Simulation summary

With r2SCAN, we obtain for HfNbGaC [#187] a formation energy per atom of -0.77 eV per atom.

With PBEsol, we obtain for K₂PbHfSe₄ [#10] a formation energy per atom of -1.12 eV per atom.

Calculations on NbRuIr₂ [#123] with vdW-DF3-opt2 yield a formation energy per atom of -0.50 eV per atom.

Calculations on BiTaS₄ [#10] with HSE06+D3(BJ) yield a formation energy per atom of -0.80 eV per atom.

Calculations on LaFeIrAsP [#21] with PBEsol yield a formation energy per atom of -0.86 eV per atom.

Calculations on Pb6Sn4Se4TeS5 [Pm] with PET-MAD-S 1.6 (machine-learned potential) yield a formation energy per atom of -0.56 eV per atom.

Calculations on MgTiS₃ [#15] with PBEsol yield a formation energy per atom of -1.22 eV per atom.

Calculations on LiCrSe₂ [#166] with PBEsol yield a formation energy per atom of -0.79 eV per atom.

With AM05, we obtain for InAl₂As₃ [#8] (ordered variant in Cm) a formation energy per atom of -0.32 eV per atom.

With PET-MAD-S 1.6 (machine-learned potential), we obtain for Ge₅STe₄ [#12] a formation energy per atom of -0.02 eV per atom.

With PBEsol, we obtain for Li₂PbSn [#216] a formation energy per atom of -0.20 eV per atom.

Calculations on Pt₃C [#182] with PET-OMat-S (machine-learned potential) yield a formation energy per atom of 0.36 eV per atom.

With MS0, we obtain for Ca2Rh3Zn [R-3m] (remark: doubtful: it includes the strain energy of another functional's geometry) a formation energy per atom of -0.41 eV per atom.

Calculations on HfVO4 [I-4m2] with LDA (remark: doubtful: it includes the strain energy of another functional's geometry) yield a formation energy per atom of -3.23 eV per atom.

With MACE-MPA-0 (machine-learned potential), we obtain for Pb₂HfNbSe₆ [#123] a formation energy per atom of -0.55 eV per atom.

With PET-OMat-S (machine-learned potential), we obtain for Co₄NiAl₃ [#99] a formation energy per atom of -0.27 eV per atom.

Calculations on bismuth orthoniobate (BiNbO₄) [#36] with WC (remark: doubtful: it includes the strain energy of another functional's geometry) yield a formation energy per atom of -2.18 eV per atom.

With r2SCAN, we obtain for TiNiGe half-Heusler a formation energy per atom of -0.75 eV per atom.

With SCAN, we obtain for Ga₂Si₄O₁₁ [#2] (remark: doubtful: it includes the strain energy of another functional's geometry) a formation energy per atom of -2.72 eV per atom.

With optB88-vdW, we obtain for BaAg2HfTeS2Se [P1] (remark: doubtful: it includes the strain energy of another functional's geometry) a formation energy per atom of -1.07 eV per atom.

Calculations on Lu₂Pt₂In [#127] with HSE06 yield a formation energy per atom of -1.22 eV per atom.

With PBEsol, we obtain for Sn5ZnSe3Te3 [P3m1] a formation energy per atom of -0.16 eV per atom.

With PBEsol, we obtain for Ir₂Rh₄Al₃Ga₃ [#47] a formation energy per atom of -0.82 eV per atom.

Calculations on CuS₂C₂O₆H₆ [#2] with rev-vdW-DF2 yield a formation energy per atom of -0.71 eV per atom.